First-principles data

Li/Al co-doped rocksalt ZnO with 4.17% Li and 4.17% Al on the cation sites, σ = 0, single SQS configuration, Zn44Li2Al2O48
functional: r2SCAN+rVV10
Q_Bader(Zn), mean: 1.33 e
Q_Bader(Al), mean: 2.58 e
Q_Bader(Li), mean: 0.90 e
Q_Bader(O), mean: -1.37 e

wurtzite ZnO with Be on 25% of the cation sites, (0001) film at 0% biaxial strain, one quasi-random Zn36Be12O48 cell
functional: r2SCAN+rVV10
Q_Bader(Zn), mean: 1.28 e
Q_Bader(O), mean: -1.41 e

lithium and aluminum co-doped ZnO, hexagonal BN-like polymorph with planarity enforced, 25% and 25% of cation sites respectively, σ = 0, single SQS configuration, Zn24Li12Al12O48
functional: r2SCAN+rVV10
Q_Bader(Zn), mean: 1.31 e
Q_Bader(Li), mean: 0.89 e
Q_Bader(Al), mean: 2.58 e
Q_Bader(O), mean: -1.52 e

lithium and indium co-doped ZnO, hexagonal BN-like polymorph with planarity enforced, 16.7% and 16.7% of cation sites respectively, σ = 0, single SQS configuration, Zn32Li8In8O48
functional: r2SCAN+rVV10
Q_Bader(Zn), mean: 1.30 e
Q_Bader(Li), mean: 0.90 e
Q_Bader(In), mean: 1.87 e
Q_Bader(O), mean: -1.33 e

planar-constrained hexagonal h-Zn0.67Mg0.33O doped with Si on 4.17% of cation sites and charge-balanced by 4.17% cation vacancies, σ = 0, single SQS configuration, Zn28Mg16Si2O48
functional: r2SCAN+rVV10
Q_Bader(Zn), mean: 1.30 e
Q_Bader(Mg), mean: 1.74 e
Q_Bader(Si), mean: 3.29 e
Q_Bader(O), mean: -1.48 e

non-polar orthorhombic (Pbcn) Hf0.5Zr0.5O2 with Zn on 3.12% of the cation sites and W on 3.12% of the cation sites, stress-free, one quasi-random Hf15Zr15ZnWO64 cell
functional: r2SCAN+rVV10
Q_Bader(Zn), mean: 1.42 e
Q_Bader(Hf), mean: 2.73 e
Q_Bader(Zr), mean: 2.70 e
Q_Bader(W), mean: 3.18 e
Q_Bader(O), mean: -1.34 e

layered hexagonal (held flat) ZnO with Y on 8.33% of the cation sites and compensating vacancies on 4.17% of the cation sites, stress-free, one quasi-random Zn42Y4O48 cell
functional: r2SCAN+rVV10
Q_Bader(Zn), mean: 1.30 e
Q_Bader(Y), mean: 2.17 e
Q_Bader(O), mean: -1.32 e